formula & symmetry & system & method & result \\
\hline
Sr$_{2}$LuSbO$_{6}$ & C2/m & in the Sr$_{2}$LuBiO$_{6}$ lattice & DFT-HSE06 & calculated minimum direct band gap 4.988 eV \\
BaSrAl4S4Se4 & C222 & at 2 GPa & DD-RSH-CAM & calculated minimum direct band gap 5.084 eV \\
GeSiC2 & P-4m2 & - & PBE0 & calculated minimum direct band gap 3.487 eV \\
KRb2VO4 & I-42m & at 2.5 GPa & DFT-HSE06 & calculated minimum direct band gap 5.613 eV \\
sinoite (disilicon dinitride oxide) & - & - & EV93 & calculated minimum direct band gap 5.644 eV \\
PbSnS$_{2}$ & Pmmn & - & TASK & calculated minimum direct band gap 1.046 eV \\
InAl4Sb5 & I-4 & - & evGW0@r2SCAN & calculated minimum direct band gap 2.068 eV \\
Rb$_{2}$Ca$_{2}$SbBi & P4mm & - & DFT-HSE06 & calculated minimum direct band gap 1.831 eV; Hill shear modulus 9.81 GPa; VRH Young's modulus 24.92 GPa; elastic stiffness coefficient c$_{11}$ 38.08 GPa; elastic stiffness coefficient c$_{12}$ 4.14 GPa; elastic stiffness coefficient c$_{13}$ 12.44 GPa \\